When solid Mo(C4H6F3O)4O (C4H6F3O has SMILES CC(C)([O-])C(F)(F)F) (molecular crystal, space group P-1, hypothetical packing copied from the W analogue) is calculated with PBE0-D4//rev-vdW-DF2 (remark: the same calculation in rev-vdW-DF2 missed its lab check on differences between like compounds; melting and decomposition are ignored; this method overstates metal-organics' vapor pressures, on average over tenfold; a very soft mode may overstate the entropy and pressure), the common logarithm of the equilibrium vapor pressure in Pa at 25 °C is 0.9. We ran LAK on r²SCAN geometries on an O atom (bonded to 3 Ga; 3.00 Å from the defect) at an O vacancy (charge +2; the missing O was bonded to 3 In and 1 Ga; nearest metals Ga at 1.8 Å, In at 2.1 Å, In at 2.1 Å, In at 2.6 Å and Ga at 3.8 Å) in amorphous oxide of In and Ga in the atomic ratio 2:1 (remark: such values missed their lab check; a learned potential made the glass; includes a lasting rearrangement of the glass) and found that its nuclear quadrupole coupling constant C_Q of ¹⁷O is 5.56 MHz. We ran DD-PBE0 on HSE06 geometries on the lanthanum–phosphorus complex (La$_{Hf}$–P$_{Si}$) in hafnon (HfSiO$_4$) (charge +1, spin 1/2, about C2v symmetry, nucleus: O with 1 Si at 1.62 Å, 1 Hf at 2.15 Å and 1 La at 2.43 Å, with the most spin, mean of 2 alike) and found that its a$_{iso}$(¹⁷O) is -13.7 MHz, its anisotropic ¹⁷O hyperfine coupling constant b (A∥ = a + 2b) is -29.8 MHz, its electric quadrupole interaction constant eQV_zz/h of O-17 is 4.14 MHz and its spin density integrated over the atom's Voronoi cell is 0.176 electrons. We ran r²SCAN molecular dynamics on the recoil ejection of H2S from the surface of monolayer MoS$_2$ decorated with H at 8.6 per nm² (T = 0 K, supercell area 1.40 nm², one trajectory following a 0.1942 eV outward normal recoil of the whole H$_2$S species, with its S atom 0.66 Å deeper than the topmost atom and 1 S–Mo bond to the surface) and found that its H$_2$S height at 57.99 fs relative to its initial position is 0.510 angstrom, its H$_2$S height at 130.59 fs relative to its initial position is 1.01 angstrom, its H$_2$S height at 185.59 fs relative to its initial position is 1.52 angstrom, its H$_2$S height at 225.19 fs relative to its initial position is 2.01 angstrom, its H$_2$S height at 260.39 fs relative to its initial position is 2.5 angstrom and its H$_2$S height at 297.79 fs relative to its initial position is 3.02 angstrom. We ran r²SCAN ΔSCF on r²SCAN+rVV10 geometries on an O atom (in OH; bonded to H, and to 3 W of the surface) of the adsorbed product of the step H2O → OH* + H* (H2O dissociates at a bond to H) on O(2×1)/W(110) with threefold-hollow adsorption at θ_O = 0.5 (areal coverage of 0.88 per square nanometer) (remark: not checked against measurements; the product may have lower forms) and found that its XPS chemical shift of O 1s vs. O bonded to 2 H in H$_2$O(g) (adsorbate-free surface work function added) is -2.37 eV, its oxygen 1s chemical shift (initial-state part, relative to oxygen bonded to 2 H in H$_2$O vapour, after adding the work function of the surface without adsorbates) is 2.47 eV and its final-state (FS) term of the O 1s CLS (ref. O bound to 2 H in H$_2$O gas, adsorbate-free surface WF added) is -4.84 eV. We ran PBEsol on the solute Si on the (111) surface of Co (space group Fm$\bar{3}$m, #225) (silicon coverage of one atom per 7.3 Å of step, on unreconstructed vicinal (332) with terraces of width 11.3 Å and close-packed B steps exposing triangular microfacets) (remark: the same calculation in r2SCAN+rVV10 missed its lab check) and found that its energy gain on moving from the preferred terrace site to the preferred step site (positive if more stable at the step) is 0.10 eV, its change in step energy per unit length on moving Si from the terrace to the step is -14 meV/Å, its dilute-limit Boltzmann estimate of log10(best step site occupancy/best terrace site occupancy) at 25 °C is 1.7, its dilute-limit Boltzmann estimate of log10(best step site occupancy/best terrace site occupancy) at 200 °C is 1.1 and its dilute-limit Boltzmann estimate of log10(best step site occupancy/best terrace site occupancy) at 400 °C is 0.8. We ran r²SCAN+rVV10 on HfO$_2$, polar orthorhombic Pca21 structure, O sublattice 3.12% vacant with no charge compensation ((001) film at +2% biaxial strain (Hf$_{32}$O$_{62}$ cell), homogeneous reversal with exchange of polar and spacer layer roles) and found that its transition-state volume per cation is 34.22 Å^3 and its calculated bandgap (at the transition state) is 1.60 eV. We ran r²SCAN on polar Pca2₁ HfO$_2$ with cation-site Gd and anion-site F fractions of 12.5% and 6.25% respectively (cell relaxed to zero stress, single Hf$_{28}$Gd$_4$O$_{60}$F$_4$ SQS, all units switched together via the tetragonal structure) (remark: not checked against measurements) and found that its switching barrier E$_b$ is 83.9 meV per formula unit, its energy difference between the reversed and initial states at fixed dopant positions is 29.9 meV per formula unit and its P$_s$ along c (ΔP/2) is 46.2 μC/cm2. When dissolved Au in HfC (space group Fm$\bar{3}$m, #225) (element-rich limits at μ$_i$ = μ$_i$(pure element) or where a vacancy formation energy reaches zero, other compounds neglected) is calculated with r²SCAN (remark: this method missed its lab check), the equilibrium activation energy Q for diffusion via C vacancies in the Hf-rich limit, measured from its lowest-energy site is 3.90 eV and the equilibrium activation energy Q for diffusion via C vacancies in the C-rich limit, measured from its lowest-energy site is 5.35 eV. When the hafnium–strontium complex (Hf$_{La}$–Sr$_{La}$) in hexagonal La$_2$O$_3$ (charge 0, on the O site with 4 La at 2.37 to 2.45 Å, atom: Sr with 7 O at 2.43 to 3.02 Å, part of the defect) is calculated with HSE06 ΔSCF on r²SCAN geometries (remark: such values missed their lab check, which had only other elements), the Sr 3d core-level shift with respect to Sr_La in the -1 charge state is 0.35 eV. When Sc on Si's site next to interstitial O in 4H-SiC (space group P63mc) (4H polytype, charge -1, on the Si site with 4 C at 1.88 to 1.89 Å and the C site with 4 Si at 1.89 Å) is calculated with r²SCAN, the Bader partial charge q on one carbon atom lying 1.5 Å from the defect center is -1.35 e, the average partial charge from Bader analysis of 2 carbon atoms 2.3 Å away from the defect center is -2.65 e, the Bader partial charge q on one silicon atom lying 2.5 Å from the defect center is 2.85 e, the average partial charge from Bader analysis of 2 silicon atoms 2.8 Å away from the defect center is 2.75 e, the average partial charge from Bader analysis of 2 silicon atoms 2.9 Å away from the defect center is 2.75 e and the Bader partial charge q on one carbon atom lying 2.9 Å from the defect center is -2.67 e. We ran PBEsol on HSE06 geometries on the carbon–titanium complex (C$_{O}$–Ti$_{In}$) in bixbyite In$_2$O$_3$ (space group Ia$\bar{3}$, #206) (charge +2, spin 1/2, on the In site with 6 O at a mean 2.19 Å, about C1 symmetry, nucleus: O with 4 In at 2.11 to 2.25 Å, 3.45 Å from the atom with the most spin) and found that its a$_{iso}$(¹⁷O) is -8.77 MHz, its anisotropic ¹⁷O hyperfine coupling constant b (A∥ = a + 2b) is -4.06 MHz, its electric quadrupole interaction constant eQV_zz/h of O-17 is 1.68 MHz and its spin density integrated over the atom's Voronoi cell is 0.027 electrons. We ran r²SCAN+rVV10//rev-vdW-DF2 on N2 adsorbed on Mo(110) precovered with 10.7 CO per nm² (1.12 nm² cell) (remark: the same calculation in rev-vdW-DF2 missed its lab check on clean surfaces; the layer rearranges into a higher form than its reference, and a lower one may exist) and found that its ΔE$_{ads}$ (negative for stable adsorption) is -0.40 eV and its adsorption energy difference from the bare surface (positive if weaker) is 1.39 eV. When In on Si's site next to interstitial Cr in diamond cubic Si (space group Fd-3m) (in its lowest form at each charge) is calculated with HSE06, the minimum principal component of the elastic dipole tensor for q = 0 (positive = expansive) is 10.6 eV, the median of the three elastic dipole tensor eigenvalues for the defect with charge 0 (positive when the crystal tends to expand) is 10.6 eV and the elastic dipole tensor, max. principal value (q = 0, > 0 for expansion) is 13.6 eV. We ran LAK on r²SCAN geometries on an O atom (neighbours In at 2.11 Å (which has 5 O), In at 2.13 Å (5 O), In at 2.14 Å (5 O), Zn at 2.29 Å (3 O); 3.41 Å from the defect) at an O vacancy holding one H (charge -1; as H on metal; the missing O was bonded to 4 In; nearest metals In at 1.7 Å, In at 2.4 Å, In at 2.5 Å, In at 2.5 Å and Zn at 2.8 Å) in amorphous oxide of In and Zn in the atomic ratio 2:1 (remark: such values missed their lab check; a learned potential made the glass; it may ionize in a larger cell; metals trap two of the electrons, and in HSE06 such forms are almost never as stable as charge +1; includes a lasting rearrangement of the glass) and found that its nuclear quadrupole coupling constant C_Q of ¹⁷O is 3.12 MHz and its asymmetry parameter η of the electric field gradient tensor is 0.70. We ran r²SCAN+rVV10 on the band of the Si-O stretch of OH bonded to Si (mixed with the bend of OH bonded to Si; motion of the slab's own bonds; 7 modes per cell) at the reacting site before the step O-SiMe3* + WF6 → O-WF5* + SiMe3F (earlier: SiMe3(NMe2) binds at O-H and loses NMe2 as HNMe2) on (101) surface of α-cristobalite SiO$_2$ with 4.9 Q³ silanols/nm² (slab model with a cell area of 1.6 nm²) (remark: not checked against measurements) and found that its infrared intensity I$_⊥$ (per cell, field perpendicular to the surface plane) is 580 km/mol. When an O atom (bonded to 1 In and 3 Zn; 2.57 Å from the defect) at two interstitial H from a split H2 (charge 0; as one H on metal and a hydroxyl; the metals nearest to either H are Zn at 1.7 Å, Zn at 1.8 Å, Zn at 2.2 Å, In at 2.6 Å and In at 2.8 Å) in amorphous 2:1:3 indium-gallium-zinc oxide is calculated with HSE06 on r²SCAN geometries (remark: such values missed their lab check; a learned potential made the glass), the nuclear quadrupole coupling constant C_Q of ¹⁷O is -2.29 MHz. When an O atom (bonded to 2 Al at 1.77 to 1.88 Å and 1 Ga at 1.85 Å; 4.7 Å from the defect's centre; 0.5 Å into the amorphous Al2O3 from the interface) at an O vacancy (charge 0; 1.4 Å into the amorphous InGaZn4O7 from the interface) in a stack of bilayer of a-Al$_2$O$_3$ on top of a-InGaZn$_4$O$_7$ is calculated with HSE06 ΔSCF (remark: atoms' shifts narrowly missed their lab check; one small model of the interface), the O 1s binding energy shift relative to the average inside the defect-free amorphous Al$_2$O$_3$ is 0.74 eV. We ran LAK on Al at Hf's lattice site in an m-HfO$_2$(010) stack between TiN(001) electrodes, excess O 3.7 nm⁻² (7-fold O-coordinated site in m-HfO$_2$, 8.4 Å from the electrode's outermost plane at interface 1, 9.4×10¹³ cm⁻²) (remark: one site in one model; not checked against measurements) and found that its formation energy at the Fermi level of the electrode, with fcc Al and hcp Hf as reservoirs is 2.57 eV. When CH$_2$CCH(ads) → CH$_2$C(ads) + CH(ads) on Ni$_2$Al$_3$(10$\bar{1}$1) with Al termination is calculated with rev-vdW-DF2 (remark: a much lower path may exist), the d$_{TS}$(C–C) of the breaking bond is 2.05 angstrom, the imaginary frequency of the transition state (magnitude, rigid slab) is 250 cm-1, the net QTAIM charge on the adsorbate in the transition state is -3.52 e and the ΔE$_{ZPE}$‡ for the forward reaction is -0.09 eV. When an O atom (bonded to 1 Ga and 2 Zn at 1.82 to 1.93 Å) in amorphous oxide of Ga and Zn in the atomic ratio 1:1 (quenched, defect-free, sample ID 6) is calculated with HSE06 on r²SCAN geometries (remark: such values missed their lab check; a learned potential made the glass), the nuclear quadrupole coupling constant C_Q of ¹⁷O is 5.16 MHz. We ran r²SCAN on HSE06 geometries on silver on the silicon site (Ag$_{Si}$) in beta-Si$_3$N$_4$ (charge -2, spin 1/2, about Cs symmetry, nucleus: Si with 4 N at 1.67 to 1.74 Å, 3.06 Å from the atom with the most spin) and found that its spin density integrated over the atom's Voronoi cell is 0.009 electrons. We ran r²SCAN on cobalt diffusion via vacancies in RuSi (space group Pm$\bar{3}$m, #221) (Si sublattice, paired with V_Si, rich limits at the elemental references or the onset of spontaneous vacancy formation, other compounds not considered) (remark: this method missed its lab check; a structure wasn't relaxed in its final electronic state; may not be converged with the cell's size; diffusion in real samples may be far faster) and found that its diffusion activation energy at the equilibrium vacancy concentration under Ru-rich conditions is 3.07 eV and its diffusion activation energy at the equilibrium vacancy concentration under Si-rich conditions is 3.34 eV. We ran r²SCAN ΔSCF on r²SCAN+rVV10 geometries on an F atom (bonded to Mo; one of 2 alike) of intact adsorbed MoF6 on bare, unpassivated (100) MgO (areal coverage of 0.71 per square nanometer) (remark: its lab check passed, but had no case like this; a bond of the surface opens; less sure, as electrons probably drifted into a level that the hole pulls down) and found that its BE(F 1s) relative to E$_{vac}$ of the surface prior to adsorption (single-line experimental calibration) is 689.20 eV.